* CrTiSi₃C₅ (#156): OFR2 volume 11.1 Å^3/atom
* MnCo4Cd2In (Pmmm): DFT (r2SCAN) (remark: doubtful) volume 14.6 Å^3/atom
* Zr2SiGeO8 (I-4m2): DFT-LDA volume 11.1 Å^3/atom
* BaAuGe (#187): SCAN volume 27.8 Å^3/atom
* ZrTaNb (#107): PET-OMat-S (machine-learned potential) volume 19.9 Å^3/atom
* Co₂MnIn (#225): DFT (PBEsol) volume 12.7 Å^3/atom
* Ge3Sn3C2 (Cm): DFT (r2SCAN) volume 20.4 Å^3/atom
* CaAl (#194): hybrid DFT (HSE06) volume 32.2 Å^3/atom
* Zr₂RhHg (#123): hybrid DFT (HSE06) (remark: doubtful: it relaxed to a cell whose proportions differ from the given one's by over 8%) volume 19.4 Å^3/atom
* Sc4CSe3 (Cmmm): hybrid DFT (HSE06) volume 18.3 Å^3/atom
* Zn2InGa (P4/mmm): DFT (PBEsol) volume 17.9 Å^3/atom
* CdHg2Zn2Te5 (R3m): DFT-LDA volume 30.3 Å^3/atom